| Formula | Symmetry | Theory | Result |
|---|---|---|---|
| AgInS2(10-10) surface | P63mc | r²SCAN | VBM depth below vacuum 5.92 eV |
| LiCuMgCrO4 | P2/m | r²SCAN+U | formation energy from the elements -2.12 eV/atom |